Simulation summary

Compound & Space group & Case & Functional & Remark & Result \\
\hline
FeNiZn$_{2}$ & #123 & (110) surface plane, thickness t = 3.7 Å & DFT (LDA) & - & E$_{vac}$ − E$_{F}$ 4.13 eV \\
K$_{2}$SrCr$_{2}$O$_{8}$ & #166 & neutral O vacancy (2-fold site), cell size N$_{atoms}$ = 52 & DFT-PBEsol & doubtful: differences from other cells or methods may come from unequal k-meshes, smearings or other settings & largest local magnetic moment (spin contribution) 1.173 μ_B \\
TaFe2Al & P4/mmm & Si substituting for Al, 1 in 8 & DFT-PBEsol & - & calculated electronic gap between occupied and empty levels 0.000 eV \\
Sc$_{3}$Ga$_{3}$Al$_{2}$N$_{8}$ & #81 & neutral Sc antisite on the Ga site (site 2 of 2), cell size N$_{atoms}$ = 32 & DFT-HSE06 & - & calculated max. energy gap near E$_{F}$ 4.178 eV; calculated electronic gap between occupied and empty levels 4.178 eV \\